{"compound": "RuV₂", "space_group": "P3̄m1, No. 164", "system": "(112̄0) facet, 10.3 Å slab", "method": "HSE06", "work function [eV]": 4.48}
{"compound": "Ir₂Mo", "space_group": "Cmcm, No. 63", "system": "(001) facet, 10.9 Å slab", "method": "LDA", "work function [eV]": 5.04}
{"compound": "MoN₃Ta₂", "space_group": "Pmc2₁, No. 26", "system": "(010) facet, 8.9 Å slab", "method": "r2SCAN", "work function [eV]": 4.83}
{"compound": "MgNbZn₂", "space_group": "P4/mmm, No. 123", "system": "(110) facet, 8.3 Å slab", "method": "HSE06", "work function [eV]": 3.93}
{"compound": "CaPtSn", "space_group": "P6̄2m, No. 189", "system": "(101̄0) facet, 6.4 Å slab", "method": "SG4", "work function [eV]": 2.63}
{"compound": "Ni5Si2", "space_group": "Cccm", "system": "(110) surface, 10.0 Å film", "method": "PBEsol", "work function [eV]": 4.86}
{"compound": "Ru₅Ta₂V", "space_group": "Pbam, No. 55", "system": "(100) facet, 10.7 Å slab", "method": "PBEsol", "work function [eV]": 4.19}
{"compound": "RhRu₄Ti₅", "space_group": "P4/mmm, No. 123", "system": "(110) facet, 8.6 Å slab", "method": "HSE06", "work function [eV]": 4.60}
{"compound": "GaSc₂Sn₃", "space_group": "I4₁/amd, No. 141", "system": "(001) facet, 22.6 Å slab", "method": "r2SCAN", "work function [eV]": 4.05}
{"compound": "CrMnTiV", "space_group": "P4mm, No. 99", "system": "(110) facet, 8.2 Å slab", "method": "HSE06", "work function [eV]": 4.67}
{"compound": "RuNiGeSi", "space_group": "P21", "system": "(100) surface, 4.6 Å film", "method": "PBEsol", "work function [eV]": 4.51}
{"compound": "Mo₂TaTi", "space_group": "P4mm, No. 99", "system": "(110) facet, 11.1 Å slab", "method": "r2SCAN", "work function [eV]": 4.58}